- amorphous Al2O3 with 7.2 OH per nm², reaction C8H17S* → C8H16 + SH* at a full inhibitor layer of 1-octanethiol (bound by OctSH + OH* → C8H17S* + H2O; 4.5 per nm²), 1.11 nm² cell: transition-state theory on rev-vdW-DF2//r2SCAN+rVV10 (remark: r2SCAN+rVV10 missed its lab check on layers' densities and losses; one patch of a glass that a learned potential made; the loss may only thin the layer; the slab has a lower form; with estimated vibrations) common logarithm of the net per-site reaction rate in s⁻¹ at 150 °C, competition from other reactions ignored -11.2, common logarithm of the net per-site reaction rate in s⁻¹ at 250 °C, competition from other reactions ignored -6.4, common logarithm of the net per-site reaction rate in s⁻¹ at 350 °C, competition from other reactions ignored -3.2, common logarithm of the net per-site reaction rate in s⁻¹ at 450 °C, competition from other reactions ignored -0.9
- amorphous SiO2 with 4.1 OH/nm², reaction Ru(tmm)(CO)3 → Ru(tmm)(CO)2* + CO (Ru(tmm)(CO)3 = tricarbonyl(trimethylenemethane)ruthenium) at a full inhibitor layer of 1,2,4-triazole (bound by triazole + OH* → C2H2N3* + H2O; 3.4 per nm²), less one molecule per cell,, 1.45 nm² cell, gas at 10 Pa: transition-state theory on rev-vdW-DF2//r2SCAN+rVV10 (remark: not checked against measurements; one patch of a glass that a learned potential made; the slab has a lower form; with estimated vibrations) common logarithm of the net per-site reaction rate in s⁻¹ at 150 °C, competition from other reactions ignored -18.8, common logarithm of the net per-site reaction rate in s⁻¹ at 250 °C, competition from other reactions ignored -15.5, common logarithm of the net per-site reaction rate in s⁻¹ at 350 °C, competition from other reactions ignored -13.3
- a-Si3N4 with 4.3 NH2/nm² and 4.3 NH/nm², reaction [CHO2]* + Ru(tmm)(CO)3 → [CHO2]Ru(tmm)(CO)2* + CO (Ru(tmm)(CO)3 = tricarbonyl(trimethylenemethane)ruthenium) at a full inhibitor layer of HCOOH (bound by HCOOH + NH2* → CHO2* + NH3; 4.3 per nm²), less one molecule per cell,, 1.16 nm² cell, gas at 10 Pa: transition-state theory on r2SCAN+rVV10 (remark: not checked against measurements; its edge-sharing tetrahedra may be unusually reactive; one patch of a glass that a learned potential made; the slab has a lower form; with estimated vibrations) common logarithm of the net per-site reaction rate in s⁻¹ at 150 °C, competition from other reactions ignored -12.9, common logarithm of the net per-site reaction rate in s⁻¹ at 250 °C, competition from other reactions ignored -10.5, common logarithm of the net per-site reaction rate in s⁻¹ at 350 °C, competition from other reactions ignored -8.8
- bare W(110), reaction AlMe3 → AlMe2* + Me* (AlMe3 = trimethylaluminium) at a full inhibitor layer of aniline (bound by aniline → C6H6N* + ½ H2; 2.0 per nm²), less one molecule per cell,, 1.48 nm² cell, gas at 10 Pa: transition-state theory on rev-vdW-DF2//r2SCAN+rVV10 (remark: not checked against measurements; with estimated vibrations) common logarithm of the net per-site reaction rate in s⁻¹ at 150 °C, competition from other reactions ignored 4.5, common logarithm of the net per-site reaction rate in s⁻¹ at 250 °C, competition from other reactions ignored 4.3, common logarithm of the net per-site reaction rate in s⁻¹ at 350 °C, competition from other reactions ignored 3.8
- bare Ru(0001), reaction Hf(NMe2)4 → Hf(NMe2)3* + NMe2* (Hf(NMe2)4 = tetrakis(dimethylamido)hafnium) at a full inhibitor layer of trimethoxy(propyl)silane (bound by Si(nPr)(OMe)3 → SiC6H15O3* + ½ H2; 1.9 per nm²), 1.57 nm² cell, gas at 10 Pa: transition-state theory on rev-vdW-DF2//r2SCAN+rVV10 (remark: not checked against measurements; from a constrained structure, not a true saddle; the final products' energy is unknown; with estimated vibrations) common logarithm of the net per-site reaction rate in s⁻¹ at 150 °C, competition from other reactions ignored -32.2, common logarithm of the net per-site reaction rate in s⁻¹ at 250 °C, competition from other reactions ignored -27.4, common logarithm of the net per-site reaction rate in s⁻¹ at 350 °C, competition from other reactions ignored -24.0
- hydroxylated m-ZrO2(-111) surface (4.5 bridging OH/nm²), reaction SiMe3(NMe2) → SiMe3* + NMe2* (SiMe3(NMe2) = (dimethylamino)trimethylsilane), 1.33 nm² cell, gas at 10 Pa: transition-state theory on r2SCAN+rVV10 (remark: this method missed its lab check on sticking probabilities; includes a rearrangement of the surface; the product can fall back, so it assumes a further step that takes 1 s; the saddle may be that of another motion; with estimated vibrations) common logarithm of the net per-site reaction rate in s⁻¹ at 150 °C, competition from other reactions ignored -6.8, common logarithm of the net per-site reaction rate in s⁻¹ at 250 °C, competition from other reactions ignored -8.4, common logarithm of the net per-site reaction rate in s⁻¹ at 350 °C, competition from other reactions ignored -9.6, common logarithm of the net per-site reaction rate in s⁻¹ at 450 °C, competition from other reactions ignored -10.5
- clean (100) surface of TiN, reaction Ru(tmm)(CO)3 → Ru(tmm)(CO)2* + CO* (Ru(tmm)(CO)3 = tricarbonyl(trimethylenemethane)ruthenium) at a full inhibitor layer of butanethiol (bound by BuSH → C4H9S* + ½ H2; 5.6 per nm²), 1.78 nm² cell, gas at 10 Pa: transition-state theory on r2SCAN+rVV10 (remark: not checked against measurements; from a constrained structure, not a true saddle; its electronic state is in doubt; the final products' energy is unknown; the inhibitors move aside, over an unknown barrier; the reference layer relaxed to a lower form; with estimated vibrations) common logarithm of the net per-site reaction rate in s⁻¹ at 150 °C, competition from other reactions ignored -68.3, common logarithm of the net per-site reaction rate in s⁻¹ at 250 °C, competition from other reactions ignored -55.7, common logarithm of the net per-site reaction rate in s⁻¹ at 350 °C, competition from other reactions ignored -47.1
- amorphous HfO2 with 6.7 OH per nm², reaction HfCl4 → HfCl3* + Cl* at a full inhibitor layer of iodoethane (bound by EtI → C2H5* + I*; 1.7 per nm²), 1.19 nm² cell, gas at 10 Pa: transition-state theory on optB88-vdW//r2SCAN+rVV10 (remark: not checked against measurements; one patch of a glass that a learned potential made; the product can fall back, so it assumes a further step that takes 1 s; with estimated vibrations) common logarithm of the net per-site reaction rate in s⁻¹ at 150 °C, competition from other reactions ignored -6.3, common logarithm of the net per-site reaction rate in s⁻¹ at 250 °C, competition from other reactions ignored -4.9, common logarithm of the net per-site reaction rate in s⁻¹ at 350 °C, competition from other reactions ignored -4.9